DFT results

Formula & Space group & System & Method & Remark & Result \\
\hline
zincite (zinc monoxide) & - & V_{O}-F_{O} associate & HSE06 & shallow levels aren't counted & highest stable charge state 3 e; lowest stable charge state q_min 1 e \\
2H-tungsten(IV) selenide & - & P_{Se}-Mo_{W} associate & HSE06 & shallow levels aren't counted & highest stable charge state 0 e; lowest stable charge state q_min -1 e \\
sinoite (disilicon dinitride oxide) & - & C_{N} & HSE06 & shallow levels aren't counted & highest stable charge state 1 e; lowest stable charge state q_min -1 e \\
zinc blende gallium monoarsenide & F-43m & Ga_{As}-B_{Ga} associate & HSE06 & B_Ga–Ga_As can rearrange into a lower defect; shallow levels aren't counted & highest stable charge state 1 e \\
A-lanthanum sesquioxide & - & V_{O}-Ge_{La} associate & HSE06 & shallow levels aren't counted & highest stable charge state 3 e; lowest stable charge state q_min -3 e \\
monoclinic hafnium(IV) oxide & P21/c & V_{O}-Sr_{Hf} associate & HSE06 & the host may rearrange around Sr_Hf–v_O(+2); a lower state of Sr_Hf–v_O(+2) may be missing; shallow levels aren't counted & highest stable charge state 2 e \\
monoclinic zirconium(IV) oxide & P21/c & H_{i}-V_{O} associate & HSE06 & shallow levels aren't counted & highest stable charge state 3 e; lowest stable charge state q_min -2 e \\
zinc-blende GaP & F-43m & Zn on Ga's site next to a vacancy of P & HSE06 & shallow levels aren't counted & highest stable charge state 2 e; lowest stable charge state q_min -2 e \\
diamond cubic Si & Fd-3m & vacancy of Si next to interstitial F & HSE06 & shallow levels aren't counted & highest stable charge state 1 e; lowest stable charge state q_min -1 e \\
beta-Ga2O3 & C2/m & Li on Ga's site next to Si on Ga's site & HSE06 & shallow levels aren't counted & highest stable charge state 1 e; lowest stable charge state q_min -1 e \\
C & Fd-3m & Sn on C's site next to a vacancy of C & HSE06 & shallow levels aren't counted & highest stable charge state 2 e; lowest stable charge state q_min -2 e \\
4H-carborundum & P63mc & Ga_{Si}-F_{C} associate & HSE06 & shallow levels aren't counted & highest stable charge state 2 e; lowest stable charge state q_min 0 e \\
2H-aluminium nitride & - & Y_{Al}-Be_{Al} associate & HSE06 & the host may rearrange around Be_Al–Y_Al(+1); shallow levels aren't counted & highest stable charge state 1 e \\
alpha-Al2O3 & R-3c & F on O's site next to Hf on Al's site & HSE06 & shallow levels aren't counted & highest stable charge state 2 e \\
anatase TiO2 & I41/amd & Y on Ti's site next to a vacancy of O & HSE06 & shallow levels aren't counted & highest stable charge state 2 e \\
beta-trisilicon tetranitride & P63/m & Ge_{Si}-Ge_{Si} associate & HSE06 & shallow levels aren't counted & highest stable charge state 0 e \\
α-quartz silicon(IV) oxide & - & N_{O}-N_{O} associate & HSE06 & the host may rearrange around N_O–N_O(+3); N_O–N_O(+3) may not be converged; shallow levels aren't counted & highest stable charge state 3 e \\
zinc blende aluminium arsenide & - & V_{Al}-C_{As} associate & HSE06 & C_As–v_Al(0) can rearrange into a lower defect; C_As–v_Al can rearrange into a lower defect; shallow levels aren't counted & highest stable charge state 0 e \\
rock salt magnesium monoxide & - & Na_{Mg} & HSE06 & shallow levels aren't counted & highest stable charge state 0 e; lowest stable charge state q_min -1 e \\
ZB indium monophosphide & - & Si_{In}-O_{P} associate & HSE06 & shallow levels aren't counted & highest stable charge state 2 e; lowest stable charge state q_min 0 e \\
h-boron nitride & - & Mg_{B}-C_{N} associate & HSE06 & shallow levels aren't counted & highest stable charge state 1 e \\
sphalerite zinc monoselenide & - & V_{Zn}-Li_{Zn} associate & HSE06 & Li_Zn–v_Zn can rearrange into a lower defect; shallow levels aren't counted & highest stable charge state 0 e; lowest stable charge state q_min -3 e \\
wurtzite gallium mononitride & P63mc & N_{i}-H_{i} associate & HSE06 & shallow levels aren't counted & highest stable charge state 2 e; lowest stable charge state q_min 0 e \\
CuAu-I ordered In0.5Ga0.5As & - & V_{In}-V_{As} associate, ordered alloy structure & HSE06 & shallow levels aren't counted & highest stable charge state 1 e; lowest stable charge state q_min 0 e \\